Q: What does DFT-r2SCAN give for tetragonal Pd2AgHg(111) in P4/mmm?
A: The work function is 4.71 eV.

Task: estimate the DFT-r2SCAN result for rhombohedral Pd3S2 in R32.
Answer: K_0 113 GPa

Q: What does r²SCAN+rVV10 give for triclinic RuMo2Te4 in P-1?
A: The average volume per atom is 25.3 Å^3/atom.

Task: estimate the DD-r²SCANH with spin-orbit coupling result for CuBS2 in Pmc21.
Answer: DD-r²SCANH E_g(min. direct) − E_g(fundamental) 0.17 eV

Task: estimate the DFT-HSE06 result for tetragonal RbNbO3 in P4mm.
Answer: theoretical smallest direct band-gap energy E_g,dir 3.75 eV and theoretical band gap including spin-orbit coupling 2.87 eV

Q: What does HSE06, with r²SCAN's spin-orbit correction give for rhombohedral InTe in R3m (wavelength: 940, thickness: 600, diameter: 5, bias: 1.2, gap: HSE06, bands: hse06)?
A: The theoretical band gap energy E_g of the photodiode material is 0.91 eV.

Q: What does DFT-HSE06 give for monoclinic Bi2HfO4S in P21/c?
A: The theoretical smallest direct band-gap energy E_g,dir is 2.26 eV.

Task: estimate the an optimally tuned hybrid (PBE-based, with a spin-orbit correction) result for AlAsO4 in P2/c.
Answer: theoretical E_g^dir − E_g (optimally tuned hybrid) 0.00 eV

Task: estimate the HSE06 with spin-orbit coupling result for SbAsSe3 in P3m1.
Answer: theoretical energy band gap 0.59 eV

Task: estimate the the Bethe-Salpeter equation (on r²SCAN's bands) result for orthorhombic Sr2PdTiO5 in Cmcm.
Answer: S_1 exciton binding energy (BSE) 0.665 eV, offset above S_1 of the lowest singlet exciton that is not optically dark 665 meV and singlet–triplet energy gap ΔE_ST 370.5 meV

Task: estimate the r²SCAN+U result for trigonal VO(BO3) in P3.
Answer: net spin moment 0.00 Bohr magnetons per atom

Task: estimate the HSE06, on the structure from r²SCAN, of the electrons alone, at long wavelengths result for GdIr3O6 in C2/m.
Answer: birefringence Δn calculated with HSE06 0.416 and refractive index n (HSE06) 2.320

Task: estimate the DFT-r2SCAN result for rhombohedral DyNi3Al9 in R32 (remark: 4f levels left out).
Answer: theoretical energy band gap 0.00 eV

Task: estimate the DFT-r2SCAN result for Ni2Si3 in P63/mmc.
Answer: formation energy from the elements -0.39 eV/atom

Task: estimate the anisotropic Eliashberg theory in r²SCAN result for TiNb2 in P-3m1 (spin-orbit: if heavy).
Answer: r2SCAN superconducting critical temperature from the anisotropic Eliashberg equations with any spin–orbit coupling (SOC) correction applied 17.5 K

Q: What does DFT-r2SCAN give for Co2Al4O9 in P-3c1?
A: The crystal density is 4.81 g/cm^3, the E_hull (compound itself excluded from the hull) is 32 meV atom⁻¹ and the cohesive energy (E_coh) is 5.91 eV/atom.